| compound | space group | system | theory | remark | result |
|---|---|---|---|---|---|
| Rh2CuTe (rhodium copper telluride) | Fm-3m, No. 225 | - | r2SCAN+rVV10 | - | volume 14.9 Å³ per atom |
| HgCrO4 (mercury chromium oxide) | C2/c, No. 15 | - | r2SCAN+U | - | shear modulus 14 GPa; Young's modulus 36 GPa |
| Sr2YAlO5 (strontium yttrium aluminum oxide) | Imma, No. 74 | (101) face | r²SCAN | perhaps lowered by a distortion | surface energy 1.17 J/m² |
| FeCo6Ge3 (iron cobalt germanide) | P21/m, No. 11 | (100) face | r²SCAN | - | surface energy 1.37 J/m² |
| CaNi8Zn11Ge4 (calcium nickel zinc germanide) | Imm2, No. 44 | - | r2SCAN+rVV10 | - | volume 13.3 Å³ per atom |
| Ga3AlO6 | Cm | - | HSE | - | volume 10.2 Å³ per atom |
| LaAcCoAlO6 (11-1) surface | P21/m, No. 11 | nonmagnetic calculation | r²SCAN | - | surface energy 1.68 J/m² |
| Sc2AlSiSe4 | P-3m1, No. 164 | - | HSE | - | calculated band gap 0.90 eV |
| Hg3CdIn3Ga3Sn4P14 | C2, No. 5 | - | r2SCAN+rVV10 | - | shear modulus 37 GPa; Young's modulus 94 GPa |
| DyOCl | R-3m, No. 166 | - | r²SCAN | - | volume 19.8 Å³ per atom |
| Y6HfTcSi8O28 | P1, No. 1 | - | r²SCAN | - | density 4.38 g/cm³; energy above competing phases 84 meV/atom; cohesive energy 6.78 eV/atom |
| LaPd5Si (lanthanum palladium silicide) | P4/mmm, No. 123 | - | r²SCAN | - | mean surface energy of the equilibrium shape 1.37 J/m²; share of the equilibrium shape on its main form of face 37 %; flatness of the equilibrium shape 1.01; elongation of the equilibrium shape 1; sphericity of the equilibrium shape 0.96; formation energy of a 5 nm particle -0.568 eV per atom |
| Mn13(As6O12)2(OH)14 | P-1 | - | r2SCAN+U+rVV10 | - | calculated band gap 2.31 eV |
| Al2CTe | I-42d, No. 122 | - | HSE06 with spin-orbit coupling | - | excess of the least direct gap over the band gap by HSE06 with spin-orbit coupling 0.00 eV; narrowing of HSE06's band gap by spin-orbit coupling 0.13 eV |
| K2Zn3H8 (potassium zinc hydride) | P4bm, No. 100 | - | r²SCAN | - | electronic permittivity by r2SCAN 3.61 |
| Li3La3Sb4 (lithium lanthanum antimonide) | I-43d, No. 220 | - | r²SCAN | - | net moment 0.00 μB per atom |
| Pb2MgCdTe2O12 | P-3 | - | G0W0@r2SCAN | - | calculated band gap by G0W0 2.93 eV |
| TiPt5Si (titanium platinum silicide) | P4/mmm, No. 123 | - | r²SCAN | - | energy of formation -0.74 eV per atom |
| Sr10Sb2Te7 | I-4m2, No. 119 | neutral Te monovacancy (VTe) | r2SCAN+rVV10 | - | change of the net moment by a vacancy 0.00 μB |
| BaFeSi3O9 | Cc | - | r2SCAN+U | - | volume 13.2 Å³ per atom |
| HfTi2Si6 | Cmcm | - | r²SCAN | - | net moment 0.00 μB per atom |
| Zn2AlSiPSe4 | C2221, No. 20 | - | r²SCAN | - | volume 22.5 Å³ per atom |
| Al13AsP10S3 | P3, No. 143 | - | DD-r2SCANH with spin-orbit coupling | - | calculated band gap 3.17 eV |
| Ba3MgSi2O8 | P-3m1, No. 164 | - | PBE0 | - | calculated least direct gap 7.52 eV; density 5.19 g/cm³ |
| Ca4Ag7Co15Mn6O42 | P3, No. 143 | - | r2SCAN+U+rVV10 | - | volume 10.6 Å³ per atom |
| Cs2RuIr7Te16 (cesium ruthenium iridium telluride) | Pm, No. 6 | - | r2SCAN+rVV10 | - | bulk modulus 77 GPa |
| AlSi2C2N | Cmc21, No. 36 | - | r²SCAN | - | shear modulus 173 GPa; Young's modulus 411 GPa |
| Co32IrB31 (cobalt iridium boride) | Cm, No. 8 | - | r²SCAN | - | bulk modulus 296 GPa |
| Ag6As4O13F | Cm | (110) surface | r²SCAN | - | surface energy 0.37 J/m² |
| LiMn11Ge11O33(CO3) | P1 | - | HSE | - | volume 11.9 Å³ per atom |
| Ba2BiVO6 (barium bismuth vanadium oxide) | Cmc21, No. 36 | - | r²SCAN | - | calculated band gap 3.28 eV |
| Na4B3C21 | Amm2 | - | r²SCAN | - | mean surface energy of the equilibrium shape 0.66 J/m²; share of the equilibrium shape on its main form of face 78 %; flatness of the equilibrium shape 9.1; elongation of the equilibrium shape 1.06; sphericity of the equilibrium shape 0.46 |